{"formula": "N-doped amorphous Ga-Zn-O (one N_O, Ga:Zn = 1:1)", "case": "O site, first coordination shell in the undefected structure: 3 Ga at 1.85, 1.86, 1.87 Å", "xc": "HSE06", "remark": "a learned potential made the glass; not checked against measurements, and a related check on crystals missed; a single hole may be bound too weakly; one site in one model", "(+/0) CTL below the CBM [eV]": 1.46, "(0/-) CTL below the CBM [eV]": 1.28, "(+/0) CTL above the VBM [eV]": 1.68, "(0/-) CTL above the VBM [eV]": 1.86}
{"formula": "P diffusion along the coincidence interface of Cu(111) with Ta-terminated WC-type TaN(0001)", "case": "matched at 4:3 surface cells, rotated by 30°, TaN strained by -0.6% and -0.6%", "xc": "PBEsol", "remark": "the same calculation in r2SCAN missed its lab check; an idealized interface; may depend on the cell's width", "barrier to phosphorus migration by an interstitial or interstitialcy mechanism along [-101] [eV]": 1.20, "barrier to phosphorus migration by an interstitial or interstitialcy mechanism along [1-21] [eV]": 1.20}
{"formula": "Ru(0001) covered by a quarter monolayer of hcp-hollow O in a (2×2) structure", "case": "band of the C-H stretch of CH2 bonded to C and Ru (the higher in wavenumber of 2 such; one mode per cell) at the reacting site after the step Pt(MeCp)Me3 → C9H15Pt* + H* (Pt(MeCp)Me3 dissociates at a C-H bond of the ring's methyl), in-plane cell area of 1.0 nm²", "xc": "r²SCAN+rVV10", "remark": "not checked against measurements; the product may have lower forms", "out-of-plane IR intensity per cell [km/mol]": 0.1}
{"formula": "Nb3B4", "sg": "Immm", "case": "Fuchs–Sondheimer p = 0, no grain-boundary scattering, averaged over orientations", "xc": "r²SCAN + SOC + a Boltzmann size-effect model", "remark": "not checked against measurements; its bulk resistivity comes from a calculation that missed its lab check", "electrical resistivity as a 5 nm thin film at 295 K [μΩ cm]": 20.1, "electrical resistivity as a 10 nm thin film at 295 K [μΩ cm]": 15.2, "electrical resistivity as a 20 nm thin film at 295 K [μΩ cm]": 12.5, "electrical resistivity as a 50 nm thin film at 295 K [μΩ cm]": 10.9}
{"formula": "MgZnO2 (Pmc21) with F on 6.25% of the O sites (2.6×10²¹ cm⁻³)", "case": "ordered alloy, periodic array of neutral dopants, site beside 2 Mg and 2 Zn, at the undoped r2SCAN lattice, site symmetry m, no spin-orbit coupling", "xc": "TASK on r²SCAN geometries", "remark": "the same calculation in HSE06 missed its lab check; another form is close in energy, and other methods may prefer it", "calculated ΔEg on doping (host-like band edges) [eV]": -0.223}
{"formula": "In-Ga-Zn oxide (amorphous, 1:2:1 metal atomic ratio)", "case": "O atom (bonded to 2 In and 1 Ga; 3.03 Å from the defect) at interstitial H (charge -1; as H on metal; nearest metals Ga at 1.6 Å, In at 2.1 Å, Zn at 2.9 Å, Zn at 3.4 Å and Zn at 3.4 Å)", "xc": "HSE06 on r²SCAN geometries", "remark": "such values missed their lab check; a learned potential made the glass; usually not the lowest form at this charge; includes a lasting rearrangement of the glass", "¹⁷O quadrupolar coupling constant C_Q [MHz]": 6.48}
{"formula": "gaseous SF3", "case": "name: sulfur trifluoride", "xc": "binary-encounter-Bethe (BEB) theory on G0W0 levels//ωB97X-D3(BJ)", "remark": "not checked against measurements", "12 eV total electron ionisation (EI) cross-section [Å²]": 0.0208, "15 eV total electron ionisation (EI) cross-section [Å²]": 0.193, "20 eV total electron ionisation (EI) cross-section [Å²]": 1.04, "30 eV total electron ionisation (EI) cross-section [Å²]": 3.03, "50 eV total electron ionisation (EI) cross-section [Å²]": 5.22, "70 eV total electron ionisation (EI) cross-section [Å²]": 6.13}
{"formula": "BP (F-43m) with Ge on 1.56% of the P sites (6.7×10²⁰ cm⁻³)", "case": "periodic array of neutral dopants, at the undoped r2SCAN lattice, no spin-orbit coupling", "xc": "HSE06 on r²SCAN geometries", "remark": "not checked against measurements", "distance of EF below the VB edge [eV]": 0.218, "Fermi level position below the conduction band minimum [eV]": 2.054}
{"formula": "the aqueous cleavage of the B-O bond of B(OH)F-OSi(OH)3 (a cluster model of borosilicate glass) by H2F3⁻", "case": "3 further explicit waters, etchant at 1 mol/L, associative path", "xc": "ωB97M-V/SMD//B3LYP-D4", "remark": "this method missed its lab check", "ΔG of the reactant complex vs. separated reactants (25 °C) [kJ/mol]": 11.9, "Gibbs free energy of the first transition state (B-F bond formation and 2 H transfers) relative to the separated reactants at 25 °C [kJ/mol]": 24.9, "G(adduct intermediate) − G(separated reactants) at 25 °C [kJ/mol]": -24.2, "Gibbs free energy of the product complex relative to the separated reactants at 25 °C [kJ/mol]": -20.3}
{"formula": "Zn at the Ir(111)/TiN(111) coincidence interface with Ti-terminated TiN", "case": "substituting on the most compressed Ir site, one solute atom per 1.02 nm², matched at 16:13 surface cells, rotated by 13.9°, TiN strained by 0.8% and 0.8%", "xc": "r2SCAN", "remark": "not checked against measurements; an idealized interface, with no sites tried inside the TiN", "E_seg vs. substitutional solute in bulk Ir (E_seg < 0: segregation favored) [eV]": -0.11}
{"formula": "Zn_2/CH3–Si(111) (one CH3 on each top-layer Si atom)", "case": "putative global minimum, unreacted with the surface", "xc": "r²SCAN+rVV10", "remark": "this method missed its lab check", "energy gain per atom on clustering of isolated adatoms (positive if clustering is favourable) [eV]": 0.06, "detachment energy of one atom to an isolated adatom [eV]": 0.11, "E_form per atom (vs. bulk metal) [eV]": 1.52, "per-atom atomization energy of the supported cluster, to free atoms and the bare surface [eV]": 0.16}
{"formula": "baddeleyite-type HfO2", "case": "Nb substituting for Hf paired with an interstitial H atom, charge -1, spin 1/2, about C1 symmetry, nucleus: H with 1 Nb at 1.76 Å and 1 Hf at 2.26 Å, part of the defect, 1.76 Å from the atom with the most spin", "xc": "HSE06", "¹H isotropic hyperfine coupling constant [MHz]": -43.4, "T(¹H) (A∥ = A_iso + 2T) [MHz]": 9.17, "N↑ − N↓ in the atom's Voronoi cell [electrons]": -0.005, "PAW-sphere s spin population of the atom [electrons]": -0.011}
{"formula": "MgO", "sg": "Fm-3m", "case": "Na substituting for Mg paired with a vacant Mg site, charge 0, spin 3/2, about Cs symmetry, nucleus: O with 5 Mg at 2.13 to 2.22 Å, 2.9 Å from the atom with the most spin", "xc": "r²SCAN on HSE06 geometries", "¹⁷O nuclear quadrupole coupling e²Qq/h [MHz]": -10.6, "N↑ − N↓ in the atom's Voronoi cell [electrons]": 0.595}
{"formula": "amorphous In-Ga-Zn oxide (In:Ga:Zn = 1:4:1)", "case": "Zn atom (bonded to 5 O at 1.99 to 2.17 Å), defect-free, quenched sample 7", "xc": "LAK on r²SCAN geometries", "remark": "such values missed their lab check; a learned potential made the glass; the sign means little, as η is near 1", "C_Q (e²qQ/h) of ⁶⁷Zn [MHz]": -9.1}
{"formula": "amorphous InGaO_x (In/Ga = 3/1)", "case": "O atom (bonded to 3 In; 2.91 Å from the defect) at interstitial H (charge -1; as H on metal; nearest metals In at 1.9 Å, In at 2.0 Å, Ga at 2.7 Å, In at 3.2 Å and In at 3.2 Å)", "xc": "r2SCAN", "remark": "such values missed their lab check; a learned potential made the glass; usually not the lowest form at this charge; includes a lasting rearrangement of the glass", "¹⁷O quadrupolar coupling constant C_Q [MHz]": 4.59, "electric field gradient asymmetry parameter": 0.26}
{"formula": "regular Si atom (as a self-trapping site) near the interface of SiO2 on Si(001)", "case": "d = 4.0 Å from interface 2 into a-SiO2, local coordination 4 × O", "xc": "HSE06", "remark": "one site in one model", "total spin magnetisation in charge state 0 [μB]": 0.00}
{"formula": "Al3YN4", "sg": "Cm", "case": "Re substituting for Y, ordered compound, μi set to the pure elements", "xc": "HSE06", "remark": "a hybrid suits this metal reservoir poorly; not checked against measurements", "defect formation energy at mid-gap [eV]": 3.61, "thermodynamically stable charge state at EF = E_VBM + Eg/2 [e]": 2, "E_f(q = +4, EF = E_VBM) [eV]": -1.41, "E_f(q = +3, EF = E_VBM) [eV]": -1.17, "E_f(q = +2, EF = E_VBM) [eV]": -0.12, "E_f(q = +1, EF = E_VBM) [eV]": 1.76}
{"formula": "amorphous InGaO_x (In/Ga = 1/5)", "case": "In atom (bonded to 6 O; 3.49 Å from the defect) at an O vacancy (charge 0; the missing O was bonded to 3 Ga; nearest metals Ga at 1.5 Å, Ga at 2.0 Å, Ga at 2.1 Å, In at 3.5 Å and Ga at 3.7 Å)", "xc": "LAK on r²SCAN geometries", "remark": "such values missed their lab check, which had only other elements; a learned potential made the glass", "QCC C_Q for In-115 [MHz]": 113}
{"formula": "4H-SiC", "sg": "P63mc", "case": "B on Si's site next to Cl on C's site, 4H polytype, charge +1, spin 1/2, on the hexagonal site of C and the quasi-cubic site of Si, about C1 symmetry, nucleus: Si with 3 C at 1.83 Å, 1 Cl at 2.48 Å and 3 Si at 2.64 Å, with the most spin", "xc": "HSE06", "N↑ − N↓ in the atom's Voronoi cell [electrons]": 0.320, "PAW-sphere s spin population of the atom [electrons]": 0.014, "PAW-sphere p spin population of the atom [electrons]": 0.137, "d-orbital spin population in the atom's PAW sphere [electrons]": 0.014}
{"formula": "α-cristobalite SiO2(101) slab bearing 4.9 single silanols (≡Si-OH) per square nanometer of surface", "case": "band of the O-H stretch of OH bonded to Hf (the highest in wavenumber of 3 such; one mode per cell) at the reacting site before the step Hf-O-H* + Ti(OMe)4 → Hf-O-Ti(OMe)3* + MeOH (earlier: HfCl4 binds at O-H and loses Cl as HCl, then H2O replaces the grafted group's Cl with OH, releasing HCl (three times)), in-plane cell area of 1.6 nm²", "xc": "rev-vdW-DF2", "remark": "not checked against measurements", "out-of-plane IR intensity per cell [km/mol]": 100}
{"formula": "wurtzite GaN", "case": "Cd substituting for Ga paired with P substituting for N, charge 0, spin 1/2, about Cs symmetry, nucleus: Ga with 4 N at 1.93 to 1.95 Å, 4.91 Å from the atom with the most spin, mean of 2 alike", "xc": "r²SCAN on HSE06 geometries", "e²qQ/h for ⁶⁹Ga [MHz]": -5.44, "N↑ − N↓ in the atom's Voronoi cell [electrons]": 0.004}
{"formula": "(Ba, Zr) co-substituted perovskite CaTiO3 (4 Ba on Ca sites and 4 Zr on Ti sites per 8 formula units)", "case": "single SQS, zero stress, space group P1", "xc": "r²SCAN+rVV10", "remark": "not checked against measurements", "average distance from Ca to its bonded neighbors [Å]": 2.526, "shortest Ca–ligand distance [Å]": 2.344, "effective number of neighbours coordinating calcium": 7.4, "greatest distance of any Ca atom from its ideal site [Å]": 0.62, "average distance from Ba to its bonded neighbors [Å]": 2.812, "shortest Ba–ligand distance [Å]": 2.614}
{"formula": "(-111) surface of monoclinic ZrO2, originally clean, then F-substituted (O replaced by 2 F, 10.5 per nm²)", "case": "recoil ejection of ZrF from the surface, outward-normal kick to the whole ZrF group incl. shared ligands, 3 Zr-O, 4 Zr-F and 1 F-Zr bonds to the surface, Zr 4.33 Å below the highest atom, 1.33 nm² cell, 0 K, one trajectory, 19.78 eV recoil, departing fragment = kicked atoms plus ligands that stayed on them, minus any that broke away", "xc": "r²SCAN molecular dynamics", "remark": "may be off, as the trajectory didn't conserve energy well", "fragment rise at 9.06 fs [Å]": 0.52, "fragment rise at 19.05 fs [Å]": 1.04, "fragment rise at 30.03 fs [Å]": 1.54, "fragment rise at 41.61 fs [Å]": 2.01, "fragment rise at 54.76 fs [Å]": 2.51, "fragment rise at 68.85 fs [Å]": 3.01}
{"formula": "w-AlN", "case": "Si substituting for Al paired with Ti substituting for Al, charge -1, spin 3/2, about C1 symmetry, nucleus: Si with 4 N at 1.68 to 1.79 Å, part of the defect, 3.21 Å from the atom with the most spin", "xc": "HSE06", "N↑ − N↓ in the atom's Voronoi cell [electrons]": 0.032, "PAW-sphere s spin population of the atom [electrons]": 0.010, "PAW-sphere p spin population of the atom [electrons]": 0.011, "d-orbital spin population in the atom's PAW sphere [electrons]": 0.004}
{"formula": "amorphous InGaO_x (In/Ga = 2/1)", "case": "In atom (bonded to 6 O; to 5 O without the defect; 2.75 Å from the defect) at interstitial H (charge -1; as a hydroxyl; nearest metals In at 2.5 Å, In at 2.7 Å, In at 2.7 Å, In at 2.7 Å and In at 2.8 Å)", "xc": "HSE06 on r²SCAN geometries", "remark": "such values missed their lab check, which had only other elements; a learned potential made the glass; metals trap two of the electrons, and in HSE06 such forms are almost never as stable as charge +1; includes a lasting rearrangement of the glass", "QCC C_Q for In-115 [MHz]": -86}
{"formula": "perovskite BaTiO3 with 2 Gd substituting for Ba and 1 Ba vacancy per 8 formula units", "case": "most stable of the configurations tested, unstressed P4mm structure", "xc": "r²SCAN+rVV10", "remark": "not checked against measurements; functionals give different forms of the perovskite cell", "greatest distance of any O atom from its ideal site [Å]": 0.38}
{"formula": "reduced-density amorphous InGaZnO4 (ρ = 5.24 g cm⁻³)", "case": "O atom (bonded to 3 In and 1 Ga; 2.48 Å from the defect) at an O vacancy holding one H (charge -1; as H on metal; the missing O was bonded to 1 In, 1 Ga and 1 Zn; nearest metals Ga at 1.5 Å, Zn at 1.7 Å, In at 2.3 Å, Zn at 3.0 Å and Zn at 3.3 Å)", "xc": "HSE06 on r²SCAN geometries", "remark": "such values missed their lab check; a learned potential made the glass; it may ionize in a larger cell; metals trap two of the electrons, and in HSE06 such forms are almost never as stable as charge +1", "¹⁷O quadrupolar coupling constant C_Q [MHz]": -3.45}
{"formula": "β-Si3N4(0001) with 6.0 NH2 and 6.0 NH per nm²", "case": "band of the antisymmetric N-H stretch of weakly hydrogen-bonded NH2 bonded to Si (one mode per cell) at the reacting site after the step N-H* + RuCp2 → N-Ru(C5H5)* + CpH, 1.5 nm² cell", "xc": "PBEsol", "remark": "not checked against measurements; the product may have lower forms; rough, from few k-points", "IR band intensity per simulation cell (sum over both field directions parallel to the surface) [km/mol]": 400}
{"formula": "a Ga vacancy with added H near the interface of Al2O3 on As-terminated In0.5Ga0.5As(001)", "case": "5.4 Å into the In0.5Ga0.5As from interface 1, the upper As-terminated (001) face of In0.5Ga0.5As against Al2O3", "xc": "r2SCAN", "remark": "one site in one model; shallow levels aren't counted", "stable charge state at the VBM of In0.5Ga0.5As [e]": -1, "favored charge state under n-type-limit conditions, EF = EC of In0.5Ga0.5As [e]": -2}
{"formula": "zinc-blende InP", "case": "Ga substituting for P, lowest formation energy configuration for each q", "xc": "r2SCAN", "remark": "the spin is unsure", "lowest principal elastic dipole moment at charge 0 (positive sign: defect expands the lattice) [eV]": 2.4, "P2 (q = 0), elastic dipole tensor eigenvalue with P1 ≤ P2 ≤ P3 (positive for expansion) [eV]": 2.4, "P1 in the 0 charge state (elastic dipole principal values ordered P1 ≥ P2 ≥ P3, positive for dilatation of the crystal) [eV]": 6.4}
{"formula": "isolated Cu adatom on Al(111) under 1.5% biaxial tensile strain", "xc": "transition-state theory on PBEsol with r²SCAN+rVV10's prefactor", "remark": "not checked against measurements; only a scale, as the barrier is under 3 kT", "site-to-site jump frequency per path along the easiest direction at 25 °C [s⁻¹]": 7.7e+11, "site-to-site jump frequency per path along the easiest direction at 100 °C [s⁻¹]": 1e+12, "site-to-site jump frequency per path along the easiest direction at 250 °C [s⁻¹]": 1.3e+12, "site-to-site jump frequency per path along the easiest direction at 400 °C [s⁻¹]": 1.6e+12}
{"formula": "In-Ga-Zn oxide (amorphous, 2:3:1 metal atomic ratio)", "case": "O atom (neighbours Ga at 1.84 Å (which has 5 O), Ga at 1.87 Å (4 O)), quenched, defect-free, sample ID 5", "xc": "r2SCAN", "remark": "not checked against measurements; a learned potential made the glass", "initial-state oxygen 1s core-electron binding energy minus its mean value in the film without defects [eV]": -0.28}